DFT results

[r2SCAN meta-GGA] underdense amorphous InGaZnO4 of density 5.24 g/cm³, Zn atom (neighbours O at 1.96, 1.97, 2.15 and 2.44 Å; H at 1.68 Å; nearest metal Zn at 2.50 Å; 1.68 Å from the defect) at interstitial H (charge -1; as H on metal; nearest metals Zn at 1.7 Å, Zn at 1.8 Å, Zn at 2.9 Å, In at 3.0 Å and Ga at 3.6 Å) (remark: not checked against measurements; a learned potential made the glass; usually not the lowest form at this charge; includes a lasting rearrangement of the glass; without the cell's charged background, about 0.2 eV higher per unit of positive charge; with the core hole its sign may differ): initial-state Zn 1s core-level binding energy shift relative to the Zn average in the defect-free film = 0.30 eV, Zn 1s BE shift (initial state only, same atom, defective minus pristine) = -0.34 eV